According to r2SCAN+rVV10, Au2RuTe3 in C2/c (no spin) has a formation energy of -0.16 eV/atom. According to r2SCAN+rVV10, Mo2Te4Ti in C2/m, No. 12 has a density ρ of 7.53 g/cc, a signed distance to the hull of all other phases (positive above) of 152 meV atom⁻¹, a cohesive energy of 4.20 eV/atom and a density of states at the Fermi energy of 0.07 per eV per atom. According to r2SCAN+rVV10, GaRuSb3Y in P1, No. 1 (no spin) has a formation energy of -0.35 eV/atom. At the r2SCAN+U level, F3LiV in R3c, No. 161 shows a mean atomic volume of 10.9 Å³/atom.